YbMnO2 in R-3m was studied in r2SCAN+rVV10 (remark: not the ground state; 4f moments left out), where its total magnetic moment per atom equals 1.25 μB/atom. Within AM05, Cu2FeSe3 in P-6m2 (remark: not the ground state) is found to have a total magnetic moment per atom of 0.54 μB/atom. CrFe2BAs in Cmcm was studied in PBE, where its total magnetic moment per atom equals 1.16 μB/atom. Mn3Co3Sn2 in P-4m2 (under biaxial strain of -2.4% in the (001) plane) was studied in PBE, where its total magnetic moment per atom equals 1.51 μB/atom.